DFT results

ullmannite-type IrSbSe (P213) / DFT (r2SCAN) / frequency of the strongest IR mode: 221 cm-1 / intensity of the strongest IR band: 304 km/mol / sum of IR intensities: 576 km/mol / ωLO,max: 239 cm-1
Ag2NiMnO4 (P2/m) / r²SCAN+U and PBEsol+U / frequency of the strongest IR mode: 435 cm-1 / intensity of the strongest IR band: 1695 km/mol / sum of IR intensities: 4938 km/mol / ωLO,max: 660 cm-1
Cd3BeS4 (P-43m, No. 215) / DFT (r2SCAN) / frequency of the strongest IR mode: 454 cm-1 / intensity of the strongest IR band: 1820 km/mol / sum of IR intensities: 3094 km/mol / ωLO,max: 492 cm-1
TiNbF6 (I4/mmm, No. 139) / r²SCAN+U and HSE06 / frequency of the strongest IR mode: 503 cm-1 / intensity of the strongest IR band: 2275 km/mol / sum of IR intensities: 4328 km/mol / ωLO,max: 678 cm-1
Ba2Ag(BO3)2 (C2/m, No. 12) / r²SCAN and HSE06 / frequency of the strongest IR mode: 1131 cm-1 / intensity of the strongest IR band: 4643 km/mol / sum of IR intensities: 9270 km/mol / ωLO,max: 1382 cm-1
Sb2Si3O9 (P6_3/m, No. 176) / r²SCAN+rVV10 and r²SCAN / frequency of the strongest IR mode: 989 cm-1 / intensity of the strongest IR band: 3135 km/mol / sum of IR intensities: 12563 km/mol / ωLO,max: 1126 cm-1
SrMnPF (P4/nmm, No. 129) / r²SCAN and HSE06 / frequency of the strongest IR mode: 288 cm-1 / intensity of the strongest IR band: 436 km/mol / sum of IR intensities: 1242 km/mol / ωLO,max: 386 cm-1
AgBF4 (Pnma, No. 62) / DFT (r2SCAN) / frequency of the strongest IR mode: 985 cm-1 / intensity of the strongest IR band: 740 km/mol / sum of IR intensities: 2295 km/mol / ωLO,max: 1174 cm-1
Y11Nb3O24 (P1, No. 1) / DFT (r2SCAN) / frequency of the strongest IR mode: 365 cm-1 / intensity of the strongest IR band: 2998 km/mol / sum of IR intensities: 41376 km/mol / ωLO,max: 789 cm-1
Li7SbO6 (R3, No. 146) / DFT (r2SCAN) / frequency of the strongest IR mode: 343 cm-1 / intensity of the strongest IR band: 1074 km/mol / sum of IR intensities: 7450 km/mol / ωLO,max: 784 cm-1
Sr2MnTiO6 (Fm-3m, No. 225) / r²SCAN+U and HSE06 / frequency of the strongest IR mode: 236 cm-1 / intensity of the strongest IR band: 12874 km/mol / sum of IR intensities: 19722 km/mol / ωLO,max: 791 cm-1
CuScS2 (P3m1, No. 156) / DFT (r2SCAN) / frequency of the strongest IR mode: 238 cm-1 / intensity of the strongest IR band: 1523 km/mol / sum of IR intensities: 2107 km/mol / ωLO,max: 395 cm-1